First-principles data

formula; symmetry; system; method; remark; heat of formation [eV/atom]
TaW2MoS8; P-6m2; -; PBE; doubtful: it includes the strain energy of another functional's geometry; -0.9
W2CAl; R-3m; -; PET-OMAD-S (machine-learned potential); -; 0.0
CoAg; P4mm; -; MACE-MPA-0 (machine-learned potential); -; 0.3
Zr3C2; P6_3/mmc; -; SCAN; doubtful: it includes the strain energy of another functional's geometry; -0.9
Co3NiFe4; Im-3m; -; PBE; -; 0.0
Mo2CSi; R-3m; -; r²SCAN+rVV10; -; -0.1
MgNbOs2C4; P4mm; -; PET-OMat-S (machine-learned potential); -; 0.5
PbHf2SiO8; P2; -; MS2; -; -2.7
SnGeSi6; Cm; Cm order with 67% unlike pairs; PBE; -; 0.1
CoZnSi2As2; R3m; -; SevenNet-l3i5 (machine-learned potential); doubtful: it relaxed to a cell whose proportions differ from the given one's by over 8%; -0.1
Fe3HgC; Pm-3m; -; PET-OMat-S (machine-learned potential); -; 0.2
Na4Hg2SbAs; Amm2; -; PET-MAD-S 1.6 (machine-learned potential); -; -0.3